DFT results

We ran HSE on Ru₂Sb₂O₇ (Fd-3m) and found that its calculated Eg (direct) is 0.75 eV, its calculated Eg (with SOC) is 0.43 eV and its calculated lowest direct bandgap including spin-orbit interaction is 0.48 eV.

When Na₂Ag₂PaTe₄ (C2/m) is calculated with r2SCAN+rVV10, the calculated Eg (direct) is 0.68 eV and the calculated Eg (with SOC) is 0.51 eV.

We ran r2SCAN+U on FrRa₂Co₂F₉ (R3m) and found that its calculated Eg (direct) is 4.07 eV and its calculated Eg (with SOC) is 4.02 eV.

When RbK2MnH6 (Fm-3m) is calculated with HSE, the calculated Eg (direct) is 2.37 eV.

When gamma-YDS (P2₁/c) is calculated with GW (G0W0@r2SCAN), the calculated Eg (direct) is 7.86 eV, the Z(VBM) is 0.79, the QP weight at the CBM is 0.86, the calculated Eg (with SOC) is 7.77 eV and the calculated lowest direct bandgap including spin-orbit interaction is 7.86 eV.

When C8H14Cl2N10 (P-1) is calculated with r2SCAN+rVV10, the calculated Eg (direct) is 2.34 eV.

We ran r2SCAN+rVV10 on C₆H₃B₃F₉K₃ (P-1) and found that its calculated Eg (direct) is 4.98 eV.

We ran HSE on Bi3O5 (P-1) and found that its calculated Eg (direct) is 2.35 eV, its calculated Eg (with SOC) is 2.12 eV and its calculated lowest direct bandgap including spin-orbit interaction is 2.29 eV.